r2SCAN+rVV10 run on densified amorphous SiO2, one He atom, at one cell's bottleneck, in a ring of 8 Si and 8 O atoms, centred 1.93 Å from the nearest atom of the undisturbed glass, closest contact He to O 2.23 Å (remark: the glass is a bond-switching model) finished: jump length across the barrier = 2.0 Å, maximum host-atom displacement between the endpoints of the migration step = 0.4 Å, barrier height of that single hop above the higher of its two minima, at coarser numerical settings = 0.08 eV, saddle-point energy of that single hop relative to its lower-energy endpoint (lower-precision settings) = 0.19 eV
r2SCAN+rVV10 run on glassy Nb2O5, one Ne atom, at one cell's bottleneck, in a ring of 7 Nb and 7 O atoms, centred 1.89 Å from the nearest atom of the undisturbed glass, closest contact Ne to O 2.26 Å (remark: a learned potential made the glass) finished: jump length across the barrier = 4.4 Å, maximum host-atom displacement between the endpoints of the migration step = 0.1 Å, barrier height of that single hop above the higher of its two minima, at coarser numerical settings = 1.12 eV, saddle-point energy of that single hop relative to its lower-energy endpoint (lower-precision settings) = 1.38 eV
r2SCAN+rVV10 run on BPSG (Si28B6P4O75 model, Si:B:P = 14:3:2), one H2O molecule, at one cell's bottleneck, in a ring of 8 Si, 2 B, 1 P and 11 O atoms, centred 2.04 Å from the nearest atom of the undisturbed glass, closest contact H to O 1.58 Å (remark: the glass is a bond-switching model; a lower path may be missing) finished: jump length across the barrier = 4.3 Å, maximum host-atom displacement between the endpoints of the migration step = 0.5 Å, barrier height of that single hop above the higher of its two minima, at coarser numerical settings = 0.50 eV, saddle-point energy of that single hop relative to its lower-energy endpoint (lower-precision settings) = 0.56 eV
r2SCAN+rVV10 run on porous carbon-doped oxide (SiCOH) with a methyl-to-silicon ratio of 2:3 (Si27C18O45H54 supercell), one CO molecule, at one cell's bottleneck, centred 3.03 Å from the nearest atom of the undisturbed glass, closest contact O to H 2.97 Å (remark: the glass is a bond-switching model; the gas only turns or shifts at the saddle; the top is approximate, as no saddle converged) finished: jump length across the barrier = 0.3 Å, maximum host-atom displacement between the endpoints of the migration step = 0.1 Å, barrier height of that single hop above the higher of its two minima, at coarser numerical settings = 0.04 eV, saddle-point energy of that single hop relative to its lower-energy endpoint (lower-precision settings) = 0.04 eV
r2SCAN+rVV10 run on amorphous silicon oxycarbide with 9% C and no H (modelled as Si42C10O64), one HF molecule, at one cell's bottleneck, in a ring of 7 Si and 7 O atoms, centred 2.3 Å from the nearest atom of the undisturbed glass, closest contact H to O 1.57 Å (remark: the glass is a bond-switching model; for the intact gas, which may also react with the glass) finished: jump length across the barrier = 3.9 Å, maximum host-atom displacement between the endpoints of the migration step = 0.1 Å, barrier height of that single hop above the higher of its two minima, at coarser numerical settings = 0.16 eV, saddle-point energy of that single hop relative to its lower-energy endpoint (lower-precision settings) = 0.28 eV
r2SCAN+rVV10 run on hydrogenated amorphous silicon carbonitride (SiCN:H) with 21% H (modelled as Si46N32C26H28), one Kr atom, at one cell's bottleneck, in a ring of 6 Si, 3 C and 3 N atoms, centred 1.18 Å from the nearest atom of the undisturbed glass, closest contact Kr to H 2.02 Å (remark: the glass is a bond-switching model) finished: jump length across the barrier = 3.9 Å, maximum host-atom displacement between the endpoints of the migration step = 2.7 Å, barrier height of that single hop above the higher of its two minima, at coarser numerical settings = 1.95 eV, saddle-point energy of that single hop relative to its lower-energy endpoint (lower-precision settings) = 2.94 eV
r2SCAN+rVV10 run on glassy TiO2, one Ar atom, at one cell's bottleneck, centred 1.16 Å from the nearest atom of the undisturbed glass, closest contact Ar to Ti 2.50 Å (remark: a learned potential made the glass; bonds of the glass change; the gas only turns or shifts at the saddle; the barrier is only a lower bound for its path; a lower path may be missing) finished: jump length across the barrier = 0.5 Å, maximum host-atom displacement between the endpoints of the migration step = 0.8 Å, barrier height of that single hop above the higher of its two minima, at coarser numerical settings = 0.04 eV, saddle-point energy of that single hop relative to its lower-energy endpoint (lower-precision settings) = 0.11 eV
r2SCAN+rVV10 run on glassy AlN, one He atom, at one cell's bottleneck, in a ring of 4 Al and 4 N atoms, centred 1.26 Å from the nearest atom of the undisturbed glass, closest contact He to Al 2.00 Å (remark: a learned potential made the glass; bonds of the glass change) finished: jump length across the barrier = 5.1 Å, maximum host-atom displacement between the endpoints of the migration step = 0.7 Å, barrier height of that single hop above the higher of its two minima, at coarser numerical settings = 1.31 eV, saddle-point energy of that single hop relative to its lower-energy endpoint (lower-precision settings) = 1.88 eV
r2SCAN+rVV10 run on amorphous SiOCN (hydrogen content 11 at.%, cell composition Si40O40N18C10H14), one CO2 molecule, at one cell's bottleneck, in a ring of 10 Si, 3 C and 7 O atoms, centred 1.48 Å from the nearest atom of the undisturbed glass, closest contact O to H 2.06 Å (remark: the glass is a bond-switching model; for the intact gas, which may also react with the glass) finished: jump length across the barrier = 3.4 Å, maximum host-atom displacement between the endpoints of the migration step = 1.3 Å, barrier height of that single hop above the higher of its two minima, at coarser numerical settings = 0.20 eV, saddle-point energy of that single hop relative to its lower-energy endpoint (lower-precision settings) = 0.80 eV
r2SCAN+rVV10 run on amorphous SiC:H dielectric whose H atomic fraction is 42% (represented by Si40C44H60), one triplet O2 molecule, at one cell's bottleneck, centred 1.46 Å from the nearest atom of the undisturbed glass, closest contact O to H 2.11 Å (remark: the glass is a bond-switching model; the search can miss sites where the gas takes an electron or reacts; the gas is partly an ion, which semilocal DFT favours; another electronic state may be lower) finished: jump length across the barrier = 2.7 Å, maximum host-atom displacement between the endpoints of the migration step = 0.7 Å, barrier height of that single hop above the higher of its two minima, at coarser numerical settings = 0.20 eV, saddle-point energy of that single hop relative to its lower-energy endpoint (lower-precision settings) = 0.87 eV
r2SCAN+rVV10 run on carbon-doped oxide (SiCOH) with one CH3 for every three Si (amorphous Si30C10O55H30 model), one HCl molecule, at one cell's bottleneck, centred 1.13 Å from the nearest atom of the undisturbed glass, closest contact H to O 1.73 Å (remark: the glass is a bond-switching model; the top is approximate, as no saddle converged) finished: jump length across the barrier = 6.9 Å, maximum host-atom displacement between the endpoints of the migration step = 1.6 Å, barrier height of that single hop above the higher of its two minima, at coarser numerical settings = 0.46 eV, saddle-point energy of that single hop relative to its lower-energy endpoint (lower-precision settings) = 0.80 eV
r2SCAN+rVV10 run on amorphous ZrO2, one Ne atom, at one cell's bottleneck, in a ring of 5 Zr and 5 O atoms, centred 1.61 Å from the nearest atom of the undisturbed glass, closest contact Ne to O 2.12 Å (remark: a learned potential made the glass; bonds of the glass change) finished: jump length across the barrier = 3.8 Å, maximum host-atom displacement between the endpoints of the migration step = 1.2 Å, barrier height of that single hop above the higher of its two minima, at coarser numerical settings = 0.53 eV, saddle-point energy of that single hop relative to its lower-energy endpoint (lower-precision settings) = 2.20 eV
r2SCAN+rVV10 run on amorphous SiO2 with one OH group per six Si atoms (Si36O75H6 model), one Ar atom, at one cell's bottleneck, in a ring of 11 Si and 11 O atoms, centred 1.51 Å from the nearest atom of the undisturbed glass, closest contact Ar to H 2.49 Å (remark: the glass is a bond-switching model) finished: jump length across the barrier = 3.5 Å, maximum host-atom displacement between the endpoints of the migration step = 0.8 Å, barrier height of that single hop above the higher of its two minima, at coarser numerical settings = 0.53 eV, saddle-point energy of that single hop relative to its lower-energy endpoint (lower-precision settings) = 1.00 eV
r2SCAN+rVV10 run on amorphous SiN:H containing 20 at.% hydrogen (modeled as Si44N62H26), one triplet O2 molecule, at one cell's bottleneck, in a ring of 7 Si and 7 N atoms, centred 1.92 Å from the nearest atom of the undisturbed glass, closest contact O to H 2.18 Å (remark: the glass is a bond-switching model; the search can miss sites where the gas takes an electron or reacts; for the intact gas, which may also react with the glass; the gas is partly an ion, which semilocal DFT favours) finished: jump length across the barrier = 5.8 Å, maximum host-atom displacement between the endpoints of the migration step = 0.7 Å, barrier height of that single hop above the higher of its two minima, at coarser numerical settings = 1.15 eV, saddle-point energy of that single hop relative to its lower-energy endpoint (lower-precision settings) = 1.67 eV
r2SCAN+rVV10 run on amorphous SiCN:H with a hydrogen content of 39 at.% (simulation cell Si36N22C28H54), one Xe atom, at one cell's bottleneck, centred 0.98 Å from the nearest atom of the undisturbed glass, closest contact Xe to H 2.59 Å (remark: the glass is a bond-switching model) finished: jump length across the barrier = 4.7 Å, maximum host-atom displacement between the endpoints of the migration step = 2.1 Å, barrier height of that single hop above the higher of its two minima, at coarser numerical settings = 1.11 eV, saddle-point energy of that single hop relative to its lower-energy endpoint (lower-precision settings) = 1.49 eV
r2SCAN+rVV10 run on sp²-bonded amorphous BN, one Ar atom, at one cell's bottleneck, centred 2.09 Å from the nearest atom of the undisturbed glass, closest contact Ar to B 2.32 Å (remark: the glass is a bond-switching model; bonds of the glass change; counted from a lower form of the glass; one of the path's saddles is unconfirmed, so the barrier may be too low) finished: jump length across the barrier = 0.7 Å, maximum host-atom displacement between the endpoints of the migration step = 1.1 Å, barrier height of that single hop above the higher of its two minima, at coarser numerical settings = 0.46 eV, saddle-point energy of that single hop relative to its lower-energy endpoint (lower-precision settings) = 0.93 eV
r2SCAN+rVV10 run on a-C:H with 36 at.% H (modeled as C96H54), one N2 molecule, at one cell's bottleneck, centred 1.81 Å from the nearest atom of the undisturbed glass, closest contact N to H 1.89 Å (remark: the glass is a bond-switching model; for the intact gas, which may also react with the glass) finished: jump length across the barrier = 5.3 Å, maximum host-atom displacement between the endpoints of the migration step = 1.1 Å, barrier height of that single hop above the higher of its two minima, at coarser numerical settings = 0.81 eV, saddle-point energy of that single hop relative to its lower-energy endpoint (lower-precision settings) = 0.82 eV
r2SCAN+rVV10 run on organosilicate glass (SiCOH) with CH2 as a quarter of its bridges (modelled as Si32C16O48H32), one Ne atom, at one cell's bottleneck, centred 1.85 Å from the nearest atom of the undisturbed glass, closest contact Ne to H 2.07 Å (remark: the glass is a bond-switching model) finished: jump length across the barrier = 4.3 Å, maximum host-atom displacement between the endpoints of the migration step = 0.2 Å, barrier height of that single hop above the higher of its two minima, at coarser numerical settings = 0.15 eV, saddle-point energy of that single hop relative to its lower-energy endpoint (lower-precision settings) = 0.17 eV